{"compound": "surface reaction HCOOH* → HCO* + OH* on Ru(10-15) precovered with 1.8 PhEt/nm²", "system": "1.69 nm² cell, PhEt: ethylbenzene", "method": "harmonic transition-state theory on r2SCAN+rVV10//rev-vdW-DF2", "remark": "the same calculation in rev-vdW-DF2 missed its lab check on clean surfaces' barriers", "log10 of the backward rate constant in site⁻¹ s⁻¹ at 300 °C and unit coverages": 2.5}
{"compound": "reaction Hf(N(CH3)2)2CpN* → Hf(N(CH3)2)2(Cp)* + N* on Hf/N-terminated HfN(100)", "method": "harmonic transition-state theory on RPBE//rev-vdW-DF2", "remark": "a lower minimum than the products' lies just after the saddle; only an estimate, as no saddle converged", "log10 of the backward rate constant in site⁻¹ s⁻¹ at 300 °C and unit coverages": 9.0}
{"compound": "H2(ads) → 2 H(ads) on Rh(111) covered with 4.0 CHC nm⁻²", "system": "1.01 nm² cell", "method": "harmonic transition-state theory on r2SCAN+rVV10//rev-vdW-DF2", "remark": "the same calculation in rev-vdW-DF2 missed its lab check on clean surfaces' barriers; the surface itself rearranges; the slab's lower magnetic state isn't used", "log10 of the backward rate constant in site⁻¹ s⁻¹ at 300 °C and unit coverages": 5.9, "log10 of the unblocked reaction probability per gas-surface encounter at 300 °C (no blocking by the layer)": 0.0}
{"compound": "reaction Al(acac)I2* → AlI2* + acac* on Al/Cu-terminated θ-CuAl2(101)", "system": "acac: acetylacetonate", "method": "harmonic transition-state theory on rev-vdW-DF2", "remark": "this method missed its lab check on barriers; the path may rise further; a lower minimum than the products' lies just after the saddle; only an estimate, as no saddle converged", "log10 of the backward rate constant in site⁻¹ s⁻¹ at 300 °C and unit coverages": 11.6}
{"compound": "elementary step NiCl2* → NiCl* + Cl* on δ-phase Ni2Si(100) in the b < a < c axis setting (Ni termination) with Si pre-adsorbed at 13.4 per nm²", "system": "1.05 nm² cell", "method": "harmonic transition-state theory on optB88-vdW//rev-vdW-DF2", "remark": "the same calculation in rev-vdW-DF2 missed its lab check on clean surfaces' barriers; the surface itself rearranges; the saddle is mainly another motion than the bond's breaking", "log10 of the backward rate constant in site⁻¹ s⁻¹ at 300 °C and unit coverages": 5.7}
{"compound": "elementary step *AlH2(N(CH3)3) → *AlH2 + *N(CH3)3 on the (111) surface of platinum", "method": "harmonic transition-state theory on rev-vdW-DF2", "remark": "this method missed its lab check on barriers; a bond is so stretched that an adsorbate may be little more than its pieces; the path may rise further; only an estimate, as no saddle converged; further bonds break past the saddle", "log10 of the backward rate constant in site⁻¹ s⁻¹ at 300 °C and unit coverages": -15.4}
{"compound": "reaction cyclo[CCCHCHCHCH]* → CHCHCHCCCH* on Si-terminated hexagonal MoSi2(10-11)", "method": "harmonic transition-state theory on rev-vdW-DF2", "remark": "this method missed its lab check on barriers", "300 °C reverse rate constant, log10(k/s⁻¹)": 2.6}
{"compound": "AlH(CH3)2* → AlH(CH3)* + CH3* on Al/Rh-terminated RhAl(110) with 15.8 Rh/nm² preadsorbed", "system": "1.01 nm² cell", "method": "harmonic transition-state theory on RPBE//rev-vdW-DF2", "remark": "a bond is so stretched that an adsorbate may be little more than its pieces; a pose with a barely broken bond is lower; an adsorbed state may be short-lived; the barrier may be far too high, as the top wasn't joined to the reactant; no saddle, as the path falls straight to the products", "log10 of the backward rate constant in site⁻¹ s⁻¹ at 300 °C and unit coverages": 6.5}